Computed values

r²SCAN with the gap of HSE06, with independent particles run on InGeTe3 in P-31m finished: max. principal RI (λ = 1310 nm) = 3.69
r²SCAN with the gap of HSE06, with independent particles run on AuInSe2 in Cc finished: max. principal RI (λ = 1310 nm) = 2.86